Computed values

Task: estimate the ωB97M-V/SMD//B3LYP-D4 with no outer waters result for the aqueous [Ir(NH3)6]4+ complex (octahedral, doublet).
Answer: lowest Wiberg bond order from Ir to ammonia 0.47 and highest Wiberg bond order from Ir to ammonia 0.48

Q: What does transition-state theory on optB88-vdW//r²SCAN+rVV10 give for the reaction AlH3(NMe3) → AlH3* + NMe3* (AlH3(NMe3) = trihydrido(trimethylamine)aluminium) on bare (111) face of copper (0.88 nm² cell, gas at 10 Pa) (remark: r2SCAN+rVV10 missed its lab check on sticking probabilities; the product can fall back, so it assumes a further step that takes 1 s; the saddle may be that of another motion; with estimated vibrations)?
A: The log10(r_net / s⁻¹) per site at 150 °C, competing reactions neglected is -3.0, the log10(r_net / s⁻¹) per site at 250 °C, competing reactions neglected is -2.7, the log10(r_net / s⁻¹) per site at 350 °C, competing reactions neglected is -3.9 and the log10(r_net / s⁻¹) per site at 450 °C, competing reactions neglected is -5.2.

Task: estimate the r²SCAN+rVV10 result for polar orthorhombic HfO2 (space group Pca2₁) (clamped to the polar phase's (001) plane at +3% biaxial strain, in its own lowest orientation).
Answer: Q_Bader(Hf), mean 2.74 e and Q_Bader(O), mean -1.37 e

Task: estimate the B2GP-PLYP-D3(BJ)//ωB97X-D3(BJ) result for the gas-phase dissociative electron attachment e⁻ + Si(iPr)Cl2 → Si(iPr)Cl + Cl⁻ (remark: not checked against measurements).
Answer: thermodynamic energy threshold E_thr at 0 K -0.08 eV

Q: What does r²SCAN give for mode I cleavage on (01-12) in Be in P63/mmc (remark: this method missed its lab check; leaves out plastic flow and lattice trapping)?
A: The minimum Griffith mode-I fracture toughness over crack-front directions is 1.24 MPa m^0.5 and the Griffith fracture toughness K_Ic (max. over crack front orientations) is 1.26 MPa m^0.5.

Q: What does ωB97M-V//ωB97X-D3(BJ) give for the gas-phase dissociative ionization e⁻ + tmeda → CH3NCH2CH2N(CH3)2⁺ (rearranged) + CH3 + 2 e⁻ (parent molecule: tetramethylethylenediamine)?
A: The thermodynamic energy threshold E_thr at 0 K is 8.06 eV.

Q: What does harmonic transition-state theory on rev-vdW-DF2 give for the reaction Al(N(CH3)2)(acac)* → Al(N(CH3)2)* + acac* on Al/Rh-terminated RhAl(110) (acac: acetylacetonate) (remark: this method missed its lab check on barriers; DFT didn't follow the whole path)?
A: The log10 of the forward rate coefficient in s⁻¹ at 200 °C is -1.5, the log10 of the forward rate coefficient in s⁻¹ at 300 °C is 1.3, the log10 of the forward rate coefficient in s⁻¹ at 400 °C is 3.3 and the 300 °C reverse rate constant per site at unit coverages, log10(k/s⁻¹) is 11.0.

Task: estimate the rev-vdW-DF2//r²SCAN+rVV10 result for the reaction [C5H7O2]* + Ti(NMe2)4 → NMe2* + [C5H7O2]Ti(NMe2)3 (Ti(NMe2)4 = tetrakis(dimethylamido)titanium) at a full inhibitor layer of acetylacetone (enol) (bound by Hacac + NH2* → C5H7O2* + NH3; 3.4 per nm²), less one molecule per cell, on amorphous Si3N4, surface groups: 4.3 NH2/nm² + 4.3 NH/nm² (1.16 nm² cell) (remark: not checked against measurements; from a constrained structure, not a true saddle; its edge-sharing tetrahedra may be unusually reactive; one patch of a glass that a learned potential made; the slab has a lower form).
Answer: apparent barrier (transition state vs. separated reactants) 3.41 eV and energy barrier with respect to the adsorbed state 3.90 eV

Q: What does r²SCAN with half a core hole give for a random O atom in amorphous In-Zn-O with In:Zn = 1:1 (defect-free) (remark: such values missed their lab check; a learned potential made the glass)?
A: The O K-edge onset (σ = 0.25 Mb, 1 eV broadening, calibrated to expt. ZnO peak, avg. of 32 sites) is 531.43 eV, the O K-edge XANES onset energy (minimum across 32 sites, 0.25 Mb cross-section criterion, 1 eV broadening, energy scale aligned with the measured ZnO peak) is 530.56 eV, the oxygen K-edge X-ray absorption threshold, highest of 32 sites, taken where the cross section reaches 0.25 Mb with 1 eV broadening and calibration against the measured peak of ZnO is 532.22 eV, the standard deviation (1σ) of the O K-edge absorption onset over 32 sites is 0.42 eV, the ⟨E_onset⟩ of O K-edge XAS over the 10 sites bound to 2 In and 2 Zn (σ = 0.25 Mb, 1 eV smearing, energy scale set by the measured ZnO peak) is 531.69 eV and the ⟨E_onset⟩ of O K-edge XAS over the 9 sites bound to 3 In and 1 Zn (σ = 0.25 Mb, 1 eV smearing, energy scale set by the measured ZnO peak) is 531.36 eV.

Task: estimate the r²SCAN+rVV10 result for the reaction MoCl5 → MoCl4* + Cl* at a full inhibitor layer of butylphosphonic acid (bound by BuPO3H2 → PC4H10O3* + ½ H2; 5.9 per nm²) on bare Mo(110) (1.54 nm² cell) (remark: not checked against measurements; from a constrained structure, not a true saddle).
Answer: apparent barrier (transition state vs. separated reactants) 5.88 eV

Task: estimate the r²SCAN result for an extra O atom in amorphous Ru50Ta50 (in one cell, at the highest saddle of the easiest endless path, with nearby atoms Ta 2.00, Ta 2.00, Ta 2.02 Å away) (remark: a learned potential made the glass).
Answer: imaginary vibrational frequency of O in the fixed host (lowest of three modes) 175 cm⁻¹, O local vibrational mode (LVM) frequency (middle of three, fixed host) 514 cm-1 and highest of the three O vibrational frequencies with host atoms fixed 639 cm-1

Q: What does r²SCAN+rVV10 give for the etch step (*O)2Si(CH3)2 + HF(g) + HF(g) → (*O)2SiF(CH3) + CH4(g) + HF(g) (HF replacing CH3, with a second HF as the proton's relay) on a-SiO2 (4.1 Si-CH3/nm²) (at the Si that starts bonded to O at 1.64, O at 1.65, C at 1.84 and C at 1.85 Å, whose 1.85 Å bond breaks, 1.45 nm² cell) (remark: not checked against measurements; may include the release of crowding strain; one patch of a glass that a learned potential made; one site of one small amorphous model)?
A: The energy of the separated products relative to the separated reactants is -1.66 eV and the ΔE (separated reactants → adsorbed products) is -2.24 eV.

Task: estimate the B2GP-PLYP-D3(BJ)//ωB97X-D3(BJ) result for the gas-phase dissociative ionization e⁻ + GaCl2(SMe) → GaCl2⁺ + SMe + 2 e⁻ (remark: not checked against measurements).
Answer: thermodynamic energy threshold E_thr at 0 K 11.39 eV

Task: estimate the r²SCAN+rVV10 result for a surface Rh atom (bonded to 9 Rh, and to Cl of the adsorbate; level with the adsorbate-free surface's top heavy atom; one of 6 alike) beside reacted SOCl2 (split into OS (on Rh) and 2 × Cl (on Rh)) on adsorbate-free Rh (111) facet (coverage 1.01 per nm²) (remark: other products may be lower).
Answer: smallest bonded Rh–Rh distance 2.62 angstrom, max. Rh-Rh bond distance 2.75 angstrom and interatomic distance of the Rh-Cl bond (substrate to adsorbate) 2.44 angstrom

Task: estimate the r²SCAN+SOC + Boltzmann transport with a constant relaxation time result for Lu8Te in P-62m (r2SCAN structure) (remark: the same calculation in r2SCAN missed its lab check on Hall coefficients for a constant mean free path; a component's sign depends on the scattering that is assumed; so anisotropic that a polycrystal's value can lie far from the mean).
Answer: low-field Hall coefficient R0 for H ∥ a at T = 295 K -4.10 ×10⁻¹⁰ m³/C, low-field ordinary RH (295 K, H ∥ c) -50.6 ×10⁻¹⁰ m³/C and ordinary RH at 295 K (low-field limit, directional average, negative if electron-like) -19.6 ×10⁻¹⁰ m³/C

Task: estimate the ωB97M-V/SMD//B3LYP-D4 with no outer waters result for aqueous [NbCl5(H2O)] (octahedral, singlet).
Answer: smallest Nb–Cl Wiberg bond index (WBI) 0.88, maximum Nb–Cl Wiberg bond index 1.07 and Nb–OH₂ bond order (Wiberg) 0.33

Task: estimate the r²SCAN+rVV10 result for the molybdenum adatom defect on an unsupported 2H-MoS2 monolayer with 2% in-plane biaxial tensile strain.
Answer: q at EF = E_VBM + Eg/2 1 e

Task: estimate the r²SCAN+rVV10 result for ZnMe2 adsorbed on Ir(111), with a quarter layer of O in fcc hollows (2×2) (coverage 0.98 per nm², reacted: split into ZnCH3 (on Ir) and CH3 (on Ir), 1 Zn-C bond opened).
Answer: net atomic (Bader) charge on the original adsorbate atoms 0.32 e and ΔΦ -0.26 eV

Q: What does rev-vdW-DF2 give for CHC(O)NC(ads) on Ru(10-15)?
A: The C-O bond length of the adsorbed species is 1.28 angstrom.

Q: What does r²SCAN give for an antimony substitutional on nitrogen (SbN) in GaN (in its lowest form at each charge) (remark: the spin is unsure; not checked against measurements)?
A: The ΔV_rel (q = +2, EF = EV) is 24.1 Å^3, the relaxation volume (charge state +2, electron reservoir at the CBM) is 35.5 Å^3, the biaxial strain coefficient of the formation energy ((001) plane, tensile strain positive) in charge state +2, Fermi energy at the valence-band maximum is -421 meV/% and the slope of defect formation energy vs. tensile strain, uniaxial stress along [100], charge +2, Fermi level at the valence band edge is -142 meV/%.

Task: estimate the optB88-vdW//rev-vdW-DF2 result for the reaction AlH3(N(CH3)3)* → AlH3* + N(CH3)3* on Al/Ni-terminated NiAl(110) precovered with 1.8 (Cp) per nm² (1.64 nm² cell) (remark: the same calculation in rev-vdW-DF2 missed its lab check on clean surfaces' barriers; only an estimate, as no saddle converged).
Answer: forward activation barrier from the adsorbed reactant 0.74 eV and Ea,app (from the gas-phase reactant) -1.06 eV

Q: What does HSE06 on r²SCAN geometries give for an O atom (bonded to 1 In, 1 Ga and 2 Zn; 2.66 Å from the defect) at interstitial H (charge +1; as a hydroxyl; nearest metals In at 2.5 Å, Ga at 2.5 Å, Zn at 2.5 Å, In at 2.5 Å and In at 3.0 Å) in amorphous InGaZnO4 (remark: such values missed their lab check; a learned potential made the glass)?
A: The ¹⁷O QCC (C_Q) is -2.08 MHz.

Q: What does RPBE-D3(0) on r²SCAN+rVV10 geometries give for one nitrogen atom on defect-free free-standing single-layer hexagonal BN (remark: r2SCAN+rVV10 missed the one such barrier measured; bonds of the sheet break open; changing places with one of the sheet's atoms may be far easier; changing places with one of the sheet's atoms is probably far easier; partly strain, at r2SCAN+rVV10's lattice constant)?
A: The energy at the translocation transition state referenced to the gas-phase atom is 1.86 eV and the energy relative to ½ N2 (at the transition state for passing through) is 6.89 eV.

Task: estimate the r²SCAN result for the hcp Ru(0001) / Al-terminated Cmmm Al2Ti(001) junction (listed from the bottom up, matched at 15:4 surface cells, strained by up to 1.8%, each crystal's close-packed rows turned from the last one's by 13°) (remark: an idealized interface).
Answer: Ru–Al2Ti interlayer spacing (Ru bottom, Al2Ti top) 2.16 angstrom and shortest Ru–Al bond across the interface of lower Ru and upper Al2Ti 2.39 angstrom